Simulation summary

Ca2CrRuO6 (C2/m, monoclinic) by r²SCAN+U => minimum Ru–O interatomic distance 1.94 Å, minimum Cr–O interatomic distance 1.95 Å, minimum Ca–O interatomic distance 2.31 Å
Ca<sub>2</sub>ScWO<sub>6</sub> (P2<sub>1</sub>/c) by r²SCAN+U => minimum W–O interatomic distance 1.92 Å, minimum Sc–O interatomic distance 2.08 Å, minimum Ca–O interatomic distance 2.31 Å
RbTlS<sub>2</sub> (I4/mcm) by r²SCAN+rVV10 => minimum Tl–S interatomic distance 2.57 Å, minimum Rb–S interatomic distance 3.43 Å
RaEuF<sub>5</sub> (C2/c) by DFT (r2SCAN) => minimum Eu–F interatomic distance 2.29 Å, minimum Ra–F interatomic distance 2.75 Å
Ti<sub>4</sub>MnPd<sub>3</sub> (P4/mmm) by DFT (r2SCAN) => minimum Ti–Mn interatomic distance 2.53 Å, minimum Ti–Pd interatomic distance 2.73 Å
Ba2MgPt4Zn3 (P-4m2) by DFT (r2SCAN) => minimum Pt–Zn interatomic distance 2.56 Å, minimum Mg–Pt interatomic distance 2.66 Å, minimum Ba–Zn interatomic distance 3.36 Å
Na<sub>2</sub>AgNiBr<sub>6</sub> (P1) by r²SCAN+U+rVV10 => minimum Ni–Br interatomic distance 2.47 Å, minimum Ag–Br interatomic distance 2.63 Å, minimum Na–Br interatomic distance 2.84 Å
Ba<sub>2</sub>Rh<sub>4</sub>Sb<sub>3</sub>As (P-4m2) by DFT (r2SCAN) => minimum Rh–As interatomic distance 2.59 Å, minimum Rh–Sb interatomic distance 2.59 Å, minimum Ba–Sb interatomic distance 3.44 Å
KLaMgS<sub>3</sub> (Pnma) by r²SCAN+rVV10 => minimum Mg–S interatomic distance 2.40 Å, minimum La–S interatomic distance 2.90 Å, minimum K–S interatomic distance 3.19 Å
Tl<sub>3</sub>MnSb<sub>2</sub>S<sub>6</sub> (P-1) by DFT (r2SCAN) => minimum Mn–S interatomic distance 2.37 Å, minimum Sb–S interatomic distance 2.53 Å, minimum Tl–S interatomic distance 2.95 Å
MgTiNi<sub>2</sub>Sb<sub>2</sub> (I-42d) by DFT (r2SCAN) => minimum Ti–Ni interatomic distance 2.52 Å, minimum Ni–Sb interatomic distance 2.54 Å, minimum Mg–Ni interatomic distance 2.65 Å
Cu<sub>2</sub>MnAsO<sub>6</sub> (P1) by r²SCAN+U => minimum As–O interatomic distance 1.78 Å, minimum Mn–O interatomic distance 1.85 Å, minimum Cu–O interatomic distance 1.95 Å